DFT results

According to r2SCAN, ZnCu2Al2Te6 in P1, No. 1 has an enthalpy of formation of -0.35 eV per atom. At the PBEsol level, Ga4AlAs5 in Imm2, No. 44 shows an enthalpy of formation of -0.33 eV per atom. At the r2SCAN level, Zr5Cu2Al in I4/mmm, No. 139 shows an enthalpy of formation of -0.21 eV per atom. At the r2SCAN level, In2Al4P3Sb3 in P3m1, No. 156 shows an enthalpy of formation of -0.35 eV per atom.